Na2AgCaF6 [P1] by DFT-r2SCAN => magnetization 0.080 T
δ-LiAlO2 by DFT-r2SCAN => E(VB) − E(VB−1) 0.00 eV
RbTlAg2Cl5 [P4/mmm] by r²SCAN+rVV10 => DOS(EF) (with SOC) 0.21 per eV per atom
ordered Cs0.25Rb0.25Na0.5Cl [P2/m] by r²SCAN+rVV10 => theoretical electronic band gap 5.30 eV
Hf2MoNi [Fm-3m] by DFT-r2SCAN => optical dielectric constant (real part, 633 nm) -4.7, ε″(633 nm) 19
MoFePt4 [C2/m] by DFT-r2SCAN => dNN(Pt–Pt) 2.69 Å, shortest Fe–Pt distance 2.72 Å, shortest Mo–Pt distance 2.73 Å
Sr2Au9Bi [R-3m] by DFT-r2SCAN => formation energy from the elements -0.38 eV/atom
Hf2Zn3Al [Pmm2] by DFT-r2SCAN (remark: metallic, and in good metals electrons carry most of the heat) => bulk-to-shear modulus ratio 1.40, vl 5.01 km/s, shear sound velocity 3.03 km/s, mean sound velocity vm 3.35 km/s, characteristic Debye temperature Θ 390 K, amorphous limit of the lattice thermal conductivity 0.94 W/m·K